Computed values

1. Ag3 As1 (space group Pmm2), +1% biaxial strain in the (001) plane: rev-vdW-DF2 electronic DOS in a window of about ±0.2 eV centered on the Fermi energy 0.315 states/eV per atom, mean Fermi velocity ⟨v<sub>F</sub>⟩ 7.063 10⁵ m/s, E<sub>strained</sub> − E<sub>unstrained</sub> 0.998 meV/atom, average of the two in-plane principal stresses (tension taken as positive) 0.874 GPa
2. Hf1 Pt2 Se6 (space group P-3m1), +0.5% uniaxial strain along [1-100]: LDA electronic DOS in a window of about ±0.2 eV centered on the Fermi energy 0.145 states/eV per atom
3. ordered HfSi<sub>0.5</sub>Ge<sub>0.5</sub> (space group Pmmm): vdW-DF-cx electronic DOS in a window of about ±0.2 eV centered on the Fermi energy 0.433 states/eV per atom
4. Co2 Ru1 Ta1 (space group P4/mmm), +3.6% shear strain between [110] and [001]: PBEsol electronic DOS in a window of about ±0.2 eV centered on the Fermi energy 1.077 states/eV per atom, mean Fermi velocity ⟨v<sub>F</sub>⟩ 3.113 10⁵ m/s